DFT results

1. BeSe2 [No. 205]: DFT-PBEsol (remark: without LO-TO splitting) highest zone-center phonon 339 cm⁻¹
2. La2MnFeO6 [R-3]: DFT-PBEsol theoretical band gap 0.0 eV
3. In5AlP4As2 [P3m1]: hybrid DFT (HSE06) volume 26 Å³ per atom
4. HfSiGe2O8 [Cmmm]: hybrid DFT (HSE06) theoretical band gap 4.3 eV
5. KTlPb2Cl6 [No. 146], +3% equibiaxial strain in (10-10): DFT-PBEsol static dielectric constant 20
6. HfTiAu2 [No. 99], -0.75% equibiaxial strain in (001): HSE12 volume 18 Å³ per atom
7. IrGe [No. 198]: PET-OMAD-S (machine-learned potential) lowest optical phonon at the zone centre (negative if imaginary) 84.44 cm⁻¹
8. CePdSb [P63/mmc]: DFT-PBEsol formation energy -0.9 eV per atom
9. PdPt3Ag2S6 [C2/m]: hybrid DFT (HSE06) formation energy -0.4 eV per atom
10. MgLaAgSiGe [No. 20]: SevenNet-0 (machine-learned potential) volume 21 Å³ per atom
11. In2ScGaN4 [R3m]: DFT (LDA) volume 11 Å³ per atom
12. YScCd [No. 107]: HSEsol density of states within about 0.2 eV of the Fermi level 0.896 states/eV per atom, mean Fermi velocity 2.426 10⁵ m/s